an O vacancy in amorphous InGaZnO4 of low density (5.53 g/cm³), 168-atom sample no. 7, Fermi level at the conduction band minimum, against ½O2
functional: DD-PBE0
remark: a learned potential made the glass; not checked against measurements; corrected for the glass's own relaxation
ΔE_f of the most stable configuration among the sites, q = 0: 2.51 eV